Formula; Symmetry; Theory; Spontaneous magnetization [T]; Degree of spin polarisation at the Fermi energy [%]
Co6NiPt12; R-3; r²SCAN; 0.77; -47
WMo2Mn5B2; P4/mbm; r²SCAN; 0.075; 5